{"formula": "AlTi2C MAX phase", "case": "dilute carbon-site fluorine", "xc": "r2SCAN", "enthalpy of dissolution per solute atom at saturation [eV]": 1.50, "solute-induced volume change [Å³ per solute atom]": -2.8}
{"formula": "η-AuSn4", "sg": "Ccce", "case": "dilute Sb solute", "xc": "r2SCAN", "remark": "it replaces Sn", "enthalpy of dissolution per solute atom at saturation [eV]": 0.21, "solute-induced volume change [Å³ per solute atom]": 2.4}
{"formula": "Ga2CoZr6", "sg": "P-62m", "case": "single germanium impurity atom", "xc": "r2SCAN", "remark": "it replaces Ga", "enthalpy of dissolution per solute atom at saturation [eV]": 0.23, "solute-induced volume change [Å³ per solute atom]": -1.3}
{"formula": "Ni2BaGe2", "sg": "Pnma", "case": "single gallium impurity atom", "xc": "r2SCAN", "remark": "it replaces Ge", "enthalpy of dissolution per solute atom at saturation [eV]": 0.12, "solute-induced volume change [Å³ per solute atom]": 2.7}
{"formula": "NiGe2", "sg": "Cmce", "case": "dilute As solute", "xc": "r2SCAN", "remark": "it replaces Ge", "enthalpy of dissolution per solute atom at saturation [eV]": 0.31, "solute-induced volume change [Å³ per solute atom]": 2.0}
{"formula": "L10 CoPt", "sg": "P4/mmm", "case": "dilute Ru solute", "xc": "r2SCAN", "remark": "it replaces Co", "enthalpy of dissolution per solute atom at saturation [eV]": 0.50, "solute-induced volume change [Å³ per solute atom]": 3.8, "solute magnetic moment [μB]": 1.4}
{"formula": "YMg2Cu9", "sg": "P63/mmc", "case": "dilute S solute", "xc": "r2SCAN", "remark": "it replaces Cu", "enthalpy of dissolution per solute atom at saturation [eV]": 2.11, "solute-induced volume change [Å³ per solute atom]": 1.9}
{"formula": "Cu2Y", "sg": "Imma", "case": "single antimony impurity atom", "xc": "r2SCAN", "remark": "it replaces Cu", "enthalpy of dissolution per solute atom at saturation [eV]": 1.00, "solute-induced volume change [Å³ per solute atom]": 12.3}
{"formula": "AlB2-type HfB2", "case": "single silicon impurity atom", "xc": "r2SCAN", "remark": "it replaces B", "enthalpy of dissolution per solute atom at saturation [eV]": 2.07, "solute-induced volume change [Å³ per solute atom]": 8.7}
{"formula": "V3B2", "sg": "P4/mbm", "case": "dilute vanadium-site magnesium", "xc": "r2SCAN", "enthalpy of dissolution per solute atom at saturation [eV]": 2.19, "solute-induced volume change [Å³ per solute atom]": 3.2}
{"formula": "NbN", "sg": "Fm-3m", "case": "single ruthenium impurity atom", "xc": "r2SCAN", "remark": "it replaces Nb", "enthalpy of dissolution per solute atom at saturation [eV]": 2.83, "solute-induced volume change [Å³ per solute atom]": -1.3}
{"formula": "Ga2Co3Ge", "sg": "Cmmm", "case": "single palladium impurity atom", "xc": "r2SCAN", "remark": "it replaces Co", "enthalpy of dissolution per solute atom at saturation [eV]": 0.59, "solute-induced volume change [Å³ per solute atom]": 7.6}
{"formula": "chalcopyrite CdSnAs2", "sg": "I-42d", "case": "dilute Sr solute", "xc": "r2SCAN+rVV10", "remark": "it replaces Cd", "enthalpy of dissolution per solute atom at saturation [eV]": 1.49, "solute-induced volume change [Å³ per solute atom]": 22.2}
{"formula": "BiNi", "sg": "Cmcm", "case": "single aluminum impurity atom", "xc": "r2SCAN", "remark": "it replaces Bi", "enthalpy of dissolution per solute atom at saturation [eV]": 1.29, "solute-induced volume change [Å³ per solute atom]": -8.9}
{"formula": "ordered Zr0.125Ti0.875N", "sg": "Fm-3m", "case": "single silicon impurity atom", "xc": "r2SCAN", "remark": "it replaces Zr", "enthalpy of dissolution per solute atom at saturation [eV]": 1.83, "solute-induced volume change [Å³ per solute atom]": -8.0}
{"formula": "PdNiSi2", "sg": "P21/m", "case": "single titanium impurity atom", "xc": "r2SCAN", "remark": "it replaces Ni", "enthalpy of dissolution per solute atom at saturation [eV]": 1.50, "solute-induced volume change [Å³ per solute atom]": 7.9}
{"formula": "CoWP", "sg": "Pnma", "case": "single manganese impurity atom", "xc": "r2SCAN", "remark": "it replaces W", "enthalpy of dissolution per solute atom at saturation [eV]": 0.14, "solute-induced volume change [Å³ per solute atom]": -0.8, "solute magnetic moment [μB]": 3.5}
{"formula": "InPtSr", "sg": "Pnma", "case": "single copper impurity atom", "xc": "r2SCAN", "remark": "it replaces Pt", "enthalpy of dissolution per solute atom at saturation [eV]": 0.26, "solute-induced volume change [Å³ per solute atom]": 0.2}
{"formula": "PdYb3", "sg": "Pnma", "case": "single tin impurity atom", "xc": "r2SCAN", "remark": "it replaces Pd", "enthalpy of dissolution per solute atom at saturation [eV]": 0.90, "solute-induced volume change [Å³ per solute atom]": 16.2}
{"formula": "L12 Ni3Mn", "case": "single copper impurity atom", "xc": "r2SCAN", "remark": "it replaces Ni", "enthalpy of dissolution per solute atom at saturation [eV]": 0.14, "solute-induced volume change [Å³ per solute atom]": 1.2, "solute magnetic moment [μB]": 0.1}
{"formula": "η-carbide-type Cu3Ti3O", "case": "single hafnium impurity atom", "xc": "r2SCAN", "remark": "it replaces Ti", "enthalpy of dissolution per solute atom at saturation [eV]": 0.73, "solute-induced volume change [Å³ per solute atom]": 4.6}
{"formula": "HgTe", "sg": "F-43m", "case": "dilute Mn solute", "xc": "r2SCAN+rVV10", "remark": "it replaces Hg", "enthalpy of dissolution per solute atom at saturation [eV]": 0.12, "solute-induced volume change [Å³ per solute atom]": -8.2, "solute magnetic moment [μB]": 4.4}
{"formula": "FeB-type TiSi", "sg": "Pnma", "case": "dilute silicon-site boron", "xc": "r2SCAN", "enthalpy of dissolution per solute atom at saturation [eV]": 1.12, "solute-induced volume change [Å³ per solute atom]": -8.2}
{"formula": "ε-TaN", "sg": "P-62m", "case": "dilute nitrogen-site fluorine", "xc": "r2SCAN", "enthalpy of dissolution per solute atom at saturation [eV]": 4.16, "solute-induced volume change [Å³ per solute atom]": 4.1}
{"formula": "L12 Ni3Ge", "case": "single vanadium impurity atom", "xc": "r2SCAN", "remark": "it replaces Ge", "enthalpy of dissolution per solute atom at saturation [eV]": 0.08, "solute-induced volume change [Å³ per solute atom]": -0.8}
{"formula": "Al7Co2Mn2", "sg": "C2/m", "case": "single silver impurity atom", "xc": "r2SCAN", "remark": "it replaces Co", "enthalpy of dissolution per solute atom at saturation [eV]": 0.05, "solute-induced volume change [Å³ per solute atom]": 8.4}
{"formula": "PdErAs", "sg": "Pnma", "case": "single tin impurity atom", "xc": "r2SCAN", "remark": "it replaces As", "enthalpy of dissolution per solute atom at saturation [eV]": 1.61, "solute-induced volume change [Å³ per solute atom]": 9.0}
{"formula": "L12 Al3Ti", "sg": "Pm-3m", "case": "single nickel impurity atom", "xc": "r2SCAN", "remark": "it replaces Al", "enthalpy of dissolution per solute atom at saturation [eV]": -0.12, "solute-induced volume change [Å³ per solute atom]": -7.1}
{"formula": "Mo2N", "sg": "I41/amd", "case": "dilute Ti solute on Mo's site", "xc": "r2SCAN", "enthalpy of dissolution per solute atom at saturation [eV]": 0.62, "solute-induced volume change [Å³ per solute atom]": -0.3}
{"formula": "AgCu4Zr", "sg": "F-43m", "case": "single iron impurity atom", "xc": "r2SCAN", "remark": "it replaces Cu", "enthalpy of dissolution per solute atom at saturation [eV]": 0.65, "solute-induced volume change [Å³ per solute atom]": 1.5, "solute magnetic moment [μB]": 2.8}
{"formula": "Al8Cu4Er", "sg": "I4/mmm", "case": "single ruthenium impurity atom", "xc": "r2SCAN", "remark": "it replaces Cu", "enthalpy of dissolution per solute atom at saturation [eV]": 0.09, "solute-induced volume change [Å³ per solute atom]": 2.1}
{"formula": "C49 TiSi2", "sg": "Cmcm", "case": "single germanium impurity atom", "xc": "r2SCAN", "remark": "it replaces Si", "enthalpy of dissolution per solute atom at saturation [eV]": 0.27, "solute-induced volume change [Å³ per solute atom]": 2.5}